Simulation summary

We ran r2SCAN+rVV10//rev-vdW-DF2 on the reaction Ru(EtCp)(dmpd)* → Ru(EtCp)* + dmpd* on Ru(10-15) precovered with 5.9 CO per nm² (1.69 nm² cell, dmpd: 2,4-dimethylpentadienyl) (remark: the same calculation in rev-vdW-DF2 missed its lab check on clean surfaces' barriers; the barrier may be too high, as the path starts above the reactants' lowest state; any barrier to entering the layer is left out; only an estimate, as no saddle converged) and found that its E$_{TS}$ − E(gas-phase reactant) is -3.83 eV.
When the band of the O-H stretch of OH bonded to Ta (one mode per cell) at the reacting site after the step Ta-O-H* + HfCl4 → Ta-O-HfCl3* + HCl (earlier: TaCl5 binds at O-H and loses Cl as HCl, then H2O replaces the grafted group's Cl with OH, releasing HCl (four times)) on α-cristobalite SiO$_2$(101) surface with 4.9 single silanol groups per nm² (1.6 nm² supercell) is calculated with rev-vdW-DF2 (remark: such values missed their lab check in r2SCAN+rVV10; the product may have lower forms), the ν̃_harm is 3711 cm^-1.